We ran HSE06-D3(BJ) on r²SCAN+rVV10 geometries on the ZrSe2 monolayer supported on a polar α-In2Se3-like In2S3 monolayer (1×1 cell on a 1×1 polar layer, mismatch taken up by the polar layer, as its dipole flips from pointing away from ZrSe2 to pointing at it) (remark: not checked against measurements) and found that its change in the electrostatic potential step (vacuum above minus below) is 3.405 V.

We ran RPBE//rev-vdW-DF2 on the reaction Ti(CH3)2Cp2* → Ti(cyclo[CCHCHCHCH])(CH3)2(Cp)* + H* on Si/Ti-terminated Ti5Si3(0001) (remark: this method puts whole depositions too far uphill; the program warned about an electronic state; an adsorbate's ring lies on the surface, and has nearly left its metal) and found that its reaction energy (each species adsorbed separately) is -0.82 eV.

We ran HISS on Co on Ga's site in beta-Ga2O3 (space group C2/m) (on the Ga site with 6 O neighbours at a mean 2.00 Å, net spin 2 μB at charge 0 and 3 μB at charge -1, in a metastable form at charge 0) (remark: a lower electronic state was found) and found that its mass-weighted displacement ΔQ between the charge states (0/-1) is 2.01 amu^½ Å and its largest displacement of an atom between the charge states (0/-1) is 0.21 Å.

When Cr incorporated on the Pb sublattice in rhombohedral ordered PbZr0.5Ti0.5O3 (space group R3m) (Wyckoff 3a site, 9-fold coordinated by O, mean neighbour distance 2.77 Å) is calculated with G₀W₀@r²SCAN + r²SCAN relaxation energies (remark: a lower state may be missing; less sure for a partly filled d or f shell; the host's gap is unsure; not converged with the cell's size; not checked against measurements), the transition level above valence band (+4/+3) is 0.43 eV.

When a S-on-Zn antisite defect in zinc-blende ZnS (minimum-energy configuration at every charge state) is calculated with r2SCAN (remark: not checked against measurements), the relaxation volume (charge -1, Fermi level at the valence band top) is 10.8 Å³, the relaxation volume (charge -1, Fermi level at the conduction band bottom) is 1.4 Å³, the slope of the formation energy with tensile biaxial strain in the (001) plane (charge -1, Fermi level at the valence band top, minimum over orientations) is -51 meV/%, the slope of the formation energy with tensile biaxial strain in the (001) plane (charge -1, Fermi level at the valence band top, maximum over orientations) is -38 meV/%, the slope of the formation energy with tensile strain under uniaxial stress along [110] (charge -1, Fermi level at the valence band top, minimum over orientations) is -50 meV/% and the slope of the formation energy with tensile strain under uniaxial stress along [110] (charge -1, Fermi level at the valence band top, maximum over orientations) is -3 meV/%.

When Co/1T-PtS2 monolayer (single adatom) is calculated with r²SCAN+rVV10, the distance to the nearest S atom (at its lowest site) is 2.18 Å, the height above the clean surface's outermost atom (at its lowest site) is 1.02 Å, the Bader charge (at its lowest site) is 0.62 e and the magnitude of its Hirshfeld spin moment (at its lowest site) is 1.46 μB.

When the Mn–Ca complex (Mn_Ga–Ca_Ga) in gallium nitride (charge 0, spin 3/2, about Cs symmetry, nucleus: Ga with 4 N at 1.93 to 1.95 Å, 3.23 Å from the atom with the most spin, mean of 2 alike) is calculated with DD-PBE0 on HSE06 geometries (remark: the isotropic part lacks core polarization), the isotropic ⁶⁹Ga hyperfine coupling a is 20.9 MHz and the axial ⁶⁹Ga hyperfine coupling b (A∥ = a + 2b) is 1.78 MHz.

When adsorbed atomic H on the (111) surface of Ir (space group Fm-3m) (unreconstructed, with the B step (close-packed, with a triangular microfacet), on the vicinal (332) surface with terraces 12.5 Å wide, one H per 8.1 Å of step, with H at the step, bonded to 1 Ir of the step's edge) is calculated with PBEsol, the height above the unrelaxed step edge is 1.54 Å, the offset from the unrelaxed step edge towards the lower terrace is 0.00 Å and the shortest H-Ir distance is 1.61 Å.

We ran DD-RSH-CAM on Bi incorporated on the Al sublattice in magnesium aluminate spinel (space group Fd-3m) (remark: a further charge may be stable) and found that its highest stable charge is 2 e and its lowest stable charge is -4 e.

We ran r²SCAN ΔSCF on HSE06 geometries on a Si atom (bonded to 3 Si at 2.35 to 2.50 Å; 2.0 Å from the defect's centre; 7.6 Å into the Si0.75Ge0.25 from the other interface) at a Si vacancy (charge -1; spin moment 1 μB; 7.6 Å into the Si0.75Ge0.25 from the interface) in a stack of epi-Si0.75Ge0.25 on (001) Si with no strain relaxation (remark: atoms' shifts narrowly missed their lab check; one small model of the interface; the mean of any spin-split line; includes a move of the unpaired electrons, which photoemission may not show; the frozen core made Si's shifts 12% too large in test molecules) and found that its core-level Si 2p binding-energy shift (relative to the mean line inside the Si0.75Ge0.25 without the defect) is -0.37 eV.

We ran r²SCAN+rVV10 on the band of the Hf-O stretch of OH bonded to Hf and La (one mode per cell) at the reacting site after the step O-HfCl3* + H2O → O-HfCl2(OH)* + HCl (earlier: HfCl4 binds at O-H and loses Cl as HCl) on hydroxylated hexagonal La2O3(0001) at a coverage of 10.0 OH per nm² (cell area 1.2 nm²) (remark: one of several forms of this termination; the product may have lower forms; less sure, as it couples to atoms that were held) and found that its share of the named motion in the band is 76 %.

We ran optB88-vdW on rev-vdW-DF2 geometries on an ordered monolayer of the amine C10H6F17N (R-NH2 → RNH2*, R = 1H,1H,2H,2H-perfluorodecyl) on adsorbate-free NiAl(110) (2.89 molecules/nm², 1 per cell) (remark: this kind of calculation missed its lab check; such changes were mostly too negative; noisy by about 0.05 eV) and found that its change in work function on coating is -0.87 eV.

We ran r2SCAN on a Ga dangling bond with three N back-bonds and added SH near the Si3N4 interface on the polar faces of GaN (0.6 Å deep in GaN, interface 1, Ga-face (0001) GaN/Si3N4) (remark: one site in one model; the passivant also bonds to other atoms; the defect moves or rebonds away from this site; its depth differs with its charge; this method missed its lab check) and found that its S-H bond length (charge state 0) is 1.373 Å, its harmonic S-H stretch wavenumber (charge state 0) is 2241 cm-1, its anharmonic S-H stretch wavenumber (charge state 0) is 2015 cm-1, its harmonic S-D stretch wavenumber (charge state 0) is 1609 cm-1 and its anharmonic S-D stretch wavenumber (charge state 0) is 1495 cm-1.

We ran PBEsol on r²SCAN geometries on Os diffusing by the vacancy mechanism in tetragonal titanium trialuminide (space group I4/mmm) (Os substituting for Al together with an Al vacancy as the initial state, whose lowest-energy solute-vacancy complex places Os on an Ti site) (remark: the same calculation in r2SCAN missed its lab check) and found that its activation energy of diffusion at a fixed vacancy concentration is 0.90 eV.

When Si on Ga's site next to a vacancy of As in zinc-blende GaAs (space group F-43m) (in its lowest form at each charge) is calculated with HSE06 (remark: the pair may not be bound), the transition level above valence band (+2/0) is 0.57 eV, the pressure coefficient of the transition level's height above the valence band (+2/0) is -69 meV/GPa and the pressure coefficient of the transition level's depth below the conduction band (+2/0) is 186 meV/GPa.

We ran rev-vdW-DF2//r²SCAN+rVV10 on the etch step (*N)2(*NH)Si(OH) + HF(g) + NH3(g) → (*N)2SiF(OH)···*NH2 + NH3(g) (HF adding across the Si-N back bond (to *NH), with NH3 as the proton's relay) on β-Si3N4(0001) with 6.0 OH and 6.0 NH per nm² (1.50 nm² cell) (remark: not checked against measurements; the surface is metastable, as it has a lower form) and found that its reaction energy (from the separated reactants to the separated products) is 0.40 eV, its reaction energy (from the separated reactants to the adsorbed products, before desorption) is -0.28 eV and its desorption energy of the gaseous product is 0.68 eV.

We ran rev-vdW-DF2//r²SCAN+rVV10 on benzotriazole adsorbed on bare monoclinic HfO2(-111) (undissociated, 0.76 molecules/nm²) (remark: at best metastable, as a reacted form is lower in r2SCAN+rVV10) and found that its adsorption energy (negative if bound) is -1.56 eV.

When adsorbed H2 reacting with adsorbed Br to give adsorbed HBr and adsorbed H on Si-terminated HfSi(210) (axes b < c < a) is calculated with harmonic transition-state theory on optB88-vdW//rev-vdW-DF2 (remark: the same calculation in rev-vdW-DF2 missed its lab check on barriers; probably too high; no saddle, and the path may rise further), the log10 of the forward rate constant in s⁻¹ (200 °C, per site at unit coverages) is -7.4, the log10 of the forward rate constant in s⁻¹ (300 °C, per site at unit coverages) is -3.6, the log10 of the forward rate constant in s⁻¹ (400 °C, per site at unit coverages) is -1.0 and the log10 of the backward rate constant in s⁻¹ (300 °C, per site at unit coverages) is 9.0.

We ran HSE06 on r²SCAN geometries on an In atom (bonded to 5 O; to 6 O without the defect; 2.17 Å from the defect) at an O vacancy (charge 0; the missing O was bonded to 4 In; nearest metals In at 1.8 Å, In at 2.1 Å, In at 2.2 Å, In at 2.8 Å and In at 3.5 Å) in non-crystalline In–Ga–Zn oxide with [In]:[Ga]:[Zn] = 4:1:1 (remark: such values missed their lab check, which had only other elements; a learned potential made the glass; includes a lasting rearrangement of the glass; the sign means little, as η is near 1) and found that its quadrupole coupling C_Q of ¹¹⁵In is -153 MHz.

When La,Gd-codoped polar orthorhombic (Pca2_1) Hf0.5Zr0.5O2 with La on 6.25% and Gd on 6.25% of the cation sites and compensating vacancies on 3.12% of the O sites (fully relaxed, one Hf14Zr14La2Gd2O62 special quasirandom structure (SQS), single-domain, x_1 along the long axis and x_3 along P, with P referenced to fluorite) is calculated with r²SCAN+rVV10 (remark: not checked against measurements), the piezoelectric constant e33 is -1.02 C/m², the piezoelectric constant e31 is -0.57 C/m², the piezoelectric constant e32 is -1.08 C/m², the piezoelectric constant e15 is 0.14 C/m² and the piezoelectric constant e24 is 0.69 C/m².

We ran RPBE on Mg at the Σ11 [1-10] symmetric tilt grain boundary with (113) boundary plane in fcc Rh (solute coverage 1.19 atoms/nm²) (remark: the same calculation in r2SCAN missed its lab check) and found that its segregation energy from its most stable site in bulk Rh (negative if bound) (most stable site) is -0.21 eV.

When a Ga atom (bonded to 4 O; 3.98 Å from the defect) at an O vacancy holding one H (charge +1; as H on metal; the missing O was bonded to 1 Ga and 3 Zn; nearest metals Ga at 1.9 Å, Zn at 2.0 Å, Zn at 2.5 Å, Zn at 2.6 Å and Zn at 3.5 Å) in amorphous gallium-zinc oxide (1:2 Ga:Zn) is calculated with HSE06 on r²SCAN geometries (remark: such values missed their lab check; a learned potential made the glass), the quadrupole coupling C_Q of ⁷¹Ga is 12.7 MHz.

When the homogeneous gas reaction Nb(CH3)3Cl2 + SiCl3 → Nb(CH3)3Cl + SiCl4 (abstraction route) is calculated with ωB97X-D3(BJ), the Nb-Cl distance (reacting bond in the first reactant) is 2.32 Å, the Nb-Cl Mayer bond order (reacting bond in the first reactant) is 1.15 and the Hirshfeld charge on the Nb in the first reactant is 0.79 e.

We ran PBEsol on r²SCAN geometries on substitutional Ta on the Ru site in amorphous Ru50Ta50 (averaged over the different sites) (remark: the same calculation in r2SCAN missed its lab check; a learned potential made the glass; only 1 site gave a value; sites were chosen for an easy hop of the host's atom) and found that its activation energy of the vacancy hop relative to Ru's own (barrier difference less binding) is -0.40 eV.

When a polar Pca2_1 HfO2(001) slab between the (110) faces of two molybdenum electrodes shorted together (8 cation layers in the film, Mo (bcc, Im-3m) strained to the film's in-plane lattice, sharp-interface monodomain model, P defined with respect to cubic fluorite) is calculated with RPBE on r²SCAN+rVV10 geometries (remark: the same calculation in r2SCAN+rVV10 missed its lab check; includes any change in the interface's bonding), the change in the electron barrier on polarization switching (pointing away from the electrode minus toward it) is -0.43 eV.

We ran LAK ΔSCF on r²SCAN geometries on an N atom (bonded to 6 Ti at 2.05 to 2.20 Å; bonded to the added Ti; in the electrode's outer plane) at Ti on Si's site (2.1 Å into the amorphous SiO2 from the electrode's outer plane) in a stack of amorphous SiO2 between TiN(001) electrodes with 1.7 more O per nm² (remark: atoms' shifts narrowly missed their lab check; one small model of the interface) and found that its core-level N 1s binding energy (from the Fermi level, calibrated to one measured line) is 397.32 eV and its core-level N 1s binding-energy shift (relative to the mean line inside the electrode without the defect) is 0.15 eV.

When the protolytic elimination of CH4 from TaH(CH3)2Cl2 + H2 to form TaH2(CH3)Cl2 in the gas phase is calculated with CCSD(T)//ωB97X-D3(BJ) (remark: the same calculation in ωB97M-V missed its lab check on transition metals' reaction enthalpies), the reaction enthalpy at 298 K is -6.6 kJ/mol.

We ran harmonic transition-state theory on r²SCAN+rVV10//rev-vdW-DF2 on the reaction ZrCp2Cl2* + Al(CH3)2* → ZrCp2Cl* + Al(CH3)2Cl* on Al-terminated D023-ZrAl3(110) (remark: the same calculation in rev-vdW-DF2 missed its lab check on barriers; only an estimate, as no saddle converged) and found that its log10 of the forward rate constant in s⁻¹ (200 °C, per site at unit coverages) is 7.5, its log10 of the forward rate constant in s⁻¹ (300 °C, per site at unit coverages) is 8.4, its log10 of the forward rate constant in s⁻¹ (400 °C, per site at unit coverages) is 9.0 and its log10 of the backward rate constant in s⁻¹ (300 °C, per site at unit coverages) is 4.3.

When Ni on a lattice site in diamond (carbon) (charge -2, spin 1, about C3v symmetry, nucleus: C with 3 C at 1.48 to 1.50 Å and 1 Ni at 1.78 Å, 1.78 Å from the atom with the most spin, mean of 3 alike) is calculated with DD-PBE0 on HSE06 geometries, the isotropic ¹³C hyperfine coupling a is 12.6 MHz, the axial ¹³C hyperfine coupling b (A∥ = a + 2b) is 10.8 MHz and the net spin on the atom (in its Voronoi cell) is 0.162 electrons.

We ran r²SCAN ΔSCF on r²SCAN+rVV10 geometries on a Cl atom (bonded to Zr) of intact adsorbed ZrCl4 on bare, unpassivated (101) surface of the anatase polymorph of TiO2 (coverage 0.86 × 10¹⁴ cm⁻²) (remark: its lab check passed, but had no case like this) and found that its core-level Cl 2p3/2 binding energy (from the vacuum level of the adsorbate-free surface, calibrated to one measured line) is 203.42 eV.

When interstitial C next to interstitial C in 4H-SiC (space group P63mc) (net spin 1 μB at charge +1 and 0 μB at charge 0) is calculated with r2SCAN (remark: such barriers missed their lab check, and real ones can be far lower), the classical capture barrier from the configuration-coordinate curves (electron capture at charge +1) is 1.51 eV, the Marcus capture barrier (electron capture at charge +1) is 1.71 eV and the Marcus capture barrier (hole capture at charge 0) is 0.01 eV.

We ran r2SCAN on a Si dangling bond with one O and two Si back-bonds near the interface of SiO2 on Si(001) (model 3) (0.7 Å into the Si from interface 2, total charge 0, reaction: Si• + H2 → Si-H + H) (remark: one path at one site in one model; the same calculation in HSE06 missed its lab check) and found that its reaction energy from separated reactants to separated products is 1.30 eV.